Task: estimate the DFT-HSE06 result for thallium iron oxide (TlFeO2) (P21).
Answer: theoretical smallest valence-to-conduction band separation at the same k-point 3.45 eV

Task: estimate the DFT-HSE06 result for Bi2Sb2TeSe5 (P-1).
Answer: theoretical smallest valence-to-conduction band separation at the same k-point 0.69 eV